Calculated properties

When the reaction O-H* + MoCl5 → O-MoCl4* + HCl at a full inhibitor layer of 1,3-diisopropylimidazol-2-ylidene (bound by IiPr + H* → C9H17N2*; 0.7 per nm²) on a-SiO2 (4.1 OH/nm²) (1.45 nm² supercell) is calculated with optB88-vdW//r2SCAN+rVV10 (remark: not checked against measurements; one patch of a glass that a learned potential made; the slab has a lower form), the reaction energy (from the separated reactants to the adsorbed products) is -1.42 eV and the reaction energy (from the separated reactants to the separated products) is -0.81 eV.

We ran r2SCAN+rVV10 on the reaction Hf(NMe2)4 → HfC8H24N4(H)* (in which the surface's O-H bond parts, with what it took from the surface in brackets; Hf(NMe2)4 = tetrakis(dimethylamido)hafnium) at a full inhibitor layer of bis(dimethylamino)dimethylsilane (bound by SiMe2(NMe2)2 + H* → SiC4H12N* + C2H7N; 1.7 per nm²) on a-HfO2 (6.7 OH/nm²) (1.19 nm² supercell) (remark: not checked against measurements; a product has no bond to the surface, and might desorb; one patch of a glass that a learned potential made) and found that its reaction energy (from the separated reactants to the adsorbed products) is -0.34 eV.

We ran r2SCAN+rVV10//rev-vdW-DF2 on the reaction SiHN(C(CH3)(NCH3))(CH3)* → SiN(C(CH3)(NCH3))(CH3)* + H* on Ru(0001) (remark: not checked against measurements) and found that its reaction energy (each species adsorbed separately) is -0.19 eV.

We ran rev-vdW-DF2 on the elementary step Al(CH3)F2* + * → AlF2* + CH3* on Rh(211) (remark: this method puts whole depositions too far uphill) and found that its reaction energy (each species adsorbed separately) is -0.54 eV.

When I atom transfer from adsorbed SiI2OH to the Si-terminated (112) surface of tetragonal MoSi2, leaving SiIOH* is calculated with r2SCAN+rVV10//rev-vdW-DF2 (remark: not checked against measurements), the reaction energy (each species adsorbed separately) is -0.34 eV.

When the reaction cyclo[C(CH3)CH2CH2CH2CH]* → cyclo[C(CH3)CH2CH2CHCH]* + H* on Pt(111) is calculated with optB88-vdW//rev-vdW-DF2 (remark: not checked against measurements), the reaction energy (each species adsorbed separately) is -0.13 eV.

We ran RPBE//rev-vdW-DF2 on SiHI(ads) → SiH(ads) + I(ads) on the Mo(321) surface (remark: not checked against measurements) and found that its reaction energy (each species adsorbed separately) is -1.67 eV.

We ran rev-vdW-DF2//r2SCAN+rVV10 on the ligand transfer F* + SiCl4 → Cl* + SiFCl3, which hands Cl to a top La atom (originally bonded to 9 F; already with 2 Cl in place of as many F) on (0001) LaF3 (1.33 nm² surface cell) (remark: not checked against measurements; other bonds change too) and found that its reaction energy (from the separated reactants to the separated products) is -0.49 eV, its reaction energy (from the separated reactants to the adsorbed products, before desorption) is -1.00 eV and its desorption energy of the gaseous product is 0.52 eV.

We ran rev-vdW-DF2 on SiBrI2* dissociation to SiBrI* and I* on C54-phase TiSi2(131) with mixed Si/Ti termination (indexed with a < b < c) (remark: not checked against measurements; a bond is so stretched that an adsorbate may be little more than its pieces) and found that its reaction energy (each species adsorbed separately) is -1.16 eV.

When Ir(C2H5)(CO)3(ads) → Ir(C2H4)(CO)3(ads) + H(ads) on the Ir(111) surface is calculated with r2SCAN+rVV10//rev-vdW-DF2 (remark: this method puts whole depositions too far uphill; a ligand is bound by another atom than usual), the reaction energy (each species adsorbed separately) is -0.41 eV.

We ran r2SCAN+rVV10//rev-vdW-DF2 on the reaction HfCl* → Hf* + Cl* on Si-terminated HfSi(210) (axes b < c < a) (remark: this method puts whole depositions too far uphill) and found that its reaction energy (each species adsorbed separately) is 1.14 eV.

When the reaction Ti(CH3CH(CH3)OH)(CH3CH(CH3)O)3N* → Ti(CH3CH(CH3)O)3N* + CH3CH(CH3)OH* on N/Ti-terminated TiN(100) is calculated with optB88-vdW//rev-vdW-DF2 (remark: this method puts whole depositions too far uphill), the reaction energy (each species adsorbed separately) is 0.15 eV.

When SiF3N(CH3)2* ⟶ SiF2N(CH3)2* + F* at the Ni-terminated (100) facet of δ-phase Ni2Si (lattice constants b < a < c) is calculated with RPBE//rev-vdW-DF2 (remark: not checked against measurements), the reaction energy (each species adsorbed separately) is -0.11 eV.

When the reaction benzaldehyde → C7H5O* + H* (by C-H scission) on clean (111) facet of Cu (0.88 nm² supercell) is calculated with RPBE//r2SCAN+rVV10 (remark: not checked against measurements), the reaction energy (from the separated reactants to the adsorbed products) is 1.40 eV.

When the reaction Co(CH3CH(CH2)NC(CH3)NCH(CH3)CH3)(iPr-amd)* → Co(iPr-amd)* + CH3CH(CH2)NC(CH3)NCH(CH3)CH3* on Co(0001) (iPr-amd: N,N'-diisopropylacetamidinate) is calculated with r2SCAN+rVV10//rev-vdW-DF2 (remark: this method puts whole depositions too far uphill; its magnetic state may differ from rev-vdW-DF2's), the reaction energy (each species adsorbed separately) is -0.30 eV.

We ran r2SCAN+rVV10 on the reaction Pb (adatom) + Ge (top layer) → Pb (top layer) + Ge (adatom) (an adatom's exchange into the top layer) on clean Si(001)-2×1 terminated by a monolayer of Ge (2.36 nm² surface cell) (remark: not checked against measurements) and found that its reaction energy is 0.76 eV and its reaction energy (to the product, at the best site found) is 0.35 eV.

When B–N bond scission of BN* to B* + N* over the Al/Ir termination of IrAl(110) is calculated with RPBE//rev-vdW-DF2 (remark: not checked against measurements), the reaction energy (each species adsorbed separately) is 0.74 eV.

We ran RPBE//rev-vdW-DF2 on the reaction Co(acac)3* + H* → Co(acac)2* + Hacac* on Al/Co-terminated CoAl(110) (Hacac: acetylacetone (enol), acac: acetylacetonate) (remark: this method puts whole depositions too far uphill) and found that its reaction energy (each species adsorbed separately) is 0.15 eV.

We ran RPBE//r2SCAN+rVV10 on the etch step (*Si)2(*SiF)Si• + Cl2(g) → (*Si)2(*SiF)SiCl + Cl(g) (the dangling bond taking Cl from Cl2) on mono-F-terminated Si(100)-(2×1) (one F bonded to each dimer atom) (1.18 nm² surface cell) (remark: not checked against measurements; other bonds change too; the path was followed in a higher electronic state; without the halogen atom's spin-orbit coupling) and found that its reaction energy (from the separated reactants to the adsorbed products, before desorption) is -2.58 eV.

We ran optB88-vdW//rev-vdW-DF2 on the reaction SiHCH2CHCH2* → CH2CHCH2* + SiH* on Si-terminated PtSi(011) (axes b < a < c) (remark: not checked against measurements) and found that its reaction energy (each species adsorbed separately) is 0.35 eV.

We ran r2SCAN+rVV10//rev-vdW-DF2 on the reaction CH2NH* → CH2* + NH* on Ni/Si-terminated NiSi(010) (axes b < a < c) (remark: not checked against measurements) and found that its reaction energy (each species adsorbed separately) is -0.61 eV.

When the reaction Ta-O + HF → Ta-F + H-O of one molecule with one Ta-O bond in a-Ta2O5 (single typical site: bond length 1.9 Å, Ta under attack with 6 O neighbors, departing O with 3 Ta neighbors and angles to the bond of 125° and 140°) is calculated with r2SCAN on r2SCAN+rVV10 geometries (remark: the same calculation in r2SCAN+rVV10 missed its lab check on reaction energies; a learned potential made the glass; the search is unsure in glasses with a metal; the molecule splits at another bond first; the attacked bond doesn't fully break), the reaction energy (from the free gas and the empty glass, negative if favourable) is 0.63 eV.

When the reaction C-H* + Hf(NMe2)4 → C-Hf(NMe2)3* + HNMe2 (ligand exchange on a hydrogen-ended surface) on diamond(111), with one H on each top C atom (0.88 nm² surface cell) is calculated with r2SCAN+rVV10 (remark: not checked against measurements), the reaction energy (from the separated reactants to the separated products) is 1.23 eV and the reaction energy (from the separated reactants to the separated products, at the best site found) is 1.16 eV.

When RuF5* + Al* → RuF4* + AlF* on Al-terminated RuAl(100) is calculated with optB88-vdW//rev-vdW-DF2 (remark: this method puts whole depositions too far uphill), the reaction energy (each species adsorbed separately) is -1.91 eV.